Simulation summary

When gaseous AlH(OSiH3) (name: hydrido(siloxo)aluminium) is calculated with ωB97M-V//ωB97X-D3(BJ), the Al 3p contribution to the orbital from which the electron is removed in vertical ionisation is 36 %, the Al 3s contribution to the orbital from which the electron is removed in vertical ionisation is 34 %, the H 1s contribution to the orbital from which the electron is removed in vertical ionisation is 15 %, the O 2p contribution to the orbital from which the electron is removed in vertical ionisation is 7 %, the fraction of the vertically ionized orbital outside the occupied free-atom shells is 6 % and the r_rms of the orbital vacated on vertical ionisation is 1.7 angstrom.